Crystal; Symmetry; Theory; Result
langbeinite-type Cd2O12S3Tl2; -; r2SCAN; calculated band gap 5.00 eV
CrNi3Pt; C2/m; r2SCAN; "states at Fermi level with spin-orbit coupling 1.00 per eV per atom; cohesive energy with spin-orbit coupling 4.55 eV/atom"
BTiW; Fmmm; r2SCAN; calculated band gap 0.00 eV
Ir4La2NbSi3; P-4m2; r2SCAN; "plasma frequency 2.40 eV; rms Fermi velocity 2.41 ×10⁵ m/s; resistivity times mean free path 25.1 ×10⁻¹⁶ Ω m²; lowest plasma frequency 1.35 eV; highest plasma frequency 2.78 eV; resistivity times mean free path along best axis 19.8 ×10⁻¹⁶ Ω m²"